Calculations on an O atom (bonded to 2 Ga and 1 Zn; 2.74 Å from the defect) at an O vacancy holding one H (charge -1; as H on metal; the missing O was bonded to 1 In and 2 Ga; nearest metals Ga at 1.5 Å, Zn at 1.6 Å, Zn at 2.3 Å, Ga at 2.5 Å and Ga at 3.0 Å) in InGaZnO4 (amorphous) with r²SCAN (remark: such values missed their lab check; a learned potential made the glass; metals trap two of the electrons, and in HSE06 such forms are almost never as stable as charge +1) yield a quadrupole coupling C_Q of ¹⁷O of 4.12 MHz and a field-gradient asymmetry η of 0.10.